{"formula": "PdNiZnIn", "sg": "F-43m", "case": "(1 1 0) facet, 8.7 Å film", "xc": "LDA", "density of states within about 0.2 eV of the Fermi energy [states/eV per atom]": 0.504}
{"formula": "Co2Al3", "sg": "R-3m", "case": "(10-11) facet, 9.4 Å film", "xc": "MS-B86bl", "density of states within about 0.2 eV of the Fermi energy [states/eV per atom]": 0.443, "spin polarization near the Fermi level [%]": 7.20, "highest spin moment of any atom [Bohr magnetons]": 1.726}
{"formula": "V5Al4", "sg": "I4/mmm", "xc": "r2SCAN", "density of states within about 0.2 eV of the Fermi energy [states/eV per atom]": 0.528}
{"formula": "TaAu2Cu", "sg": "P4mm", "xc": "HSE06", "density of states within about 0.2 eV of the Fermi energy [states/eV per atom]": 0.528, "mean Fermi velocity ⟨vF⟩ [10⁵ m/s]": 5.964}
{"formula": "Hf2Ga2Al", "sg": "Fdd2", "case": "(1 0 0) facet, 11.6 Å film", "xc": "HSE03", "density of states within about 0.2 eV of the Fermi energy [states/eV per atom]": 0.456}
{"formula": "Pt4Ni3Sn", "sg": "I4/mmm", "case": "(100) surface, 3.9 Å film", "xc": "r2SCAN", "density of states within about 0.2 eV of the Fermi energy [states/eV per atom]": 0.751, "spin polarization near the Fermi level [%]": -47.25, "highest spin moment of any atom [Bohr magnetons]": 1.122}
{"formula": "Rh6Al2B", "sg": "Fm-3m", "case": "(1 1 1) facet, 18.0 Å film", "xc": "r2SCAN+SOC", "density of states within about 0.2 eV of the Fermi energy [states/eV per atom]": 0.679}
{"formula": "Fe4Pt4Ni", "sg": "I4/mmm", "xc": "r2SCAN", "density of states within about 0.2 eV of the Fermi energy [states/eV per atom]": 0.838, "spin polarization near the Fermi level [%]": -65.46, "highest spin moment of any atom [Bohr magnetons]": 3.129}
{"formula": "Ca2Pd3", "sg": "P4/mbm", "case": "(100) surface, 10.5 Å film", "xc": "r2SCAN", "density of states within about 0.2 eV of the Fermi energy [states/eV per atom]": 0.365}
{"formula": "CrRu3", "sg": "Pmmn", "case": "(1 0 0) facet, 8.4 Å film", "xc": "vdW-DF3-opt1", "density of states within about 0.2 eV of the Fermi energy [states/eV per atom]": 1.122}
{"formula": "LaYCu2", "sg": "Fm-3m", "xc": "HSE06", "density of states within about 0.2 eV of the Fermi energy [states/eV per atom]": 0.598, "mean Fermi velocity ⟨vF⟩ [10⁵ m/s]": 4.874}
{"formula": "Mg2La3In4", "sg": "C2/m", "case": "(0 1 0) facet, 5.0 Å film", "xc": "SG4", "density of states within about 0.2 eV of the Fermi energy [states/eV per atom]": 1.053}